Compound, Space group, Functional, Result
Sc6Pd5Ag, "Immm, #71", r2SCAN meta-GGA, heat of formation -0.80 eV/atom
Y2Fe2In, "Cmmm, #65", r2SCAN meta-GGA, m(Y) -0.23 μB; m(Fe) 2.62 μB; m(In) -0.03 μB
Y2CTe, "R-3m, #166", r2SCAN meta-GGA, solar absorptivity of the opaque material 65 %; light transmittance τv of a 10 nm layer 40 %; hyperbolic spectral bandwidth Δ(ħω) 0.00 eV; interband ε2 averaged over 800–2500 nm 4.8
Li2NiNpO6, "P1, #1", r²SCAN+U, first-neighbor distance r(Ni–O) 1.88 Å; first-neighbor distance r(Np–O) 1.91 Å; first-neighbor distance r(Li–O) 1.96 Å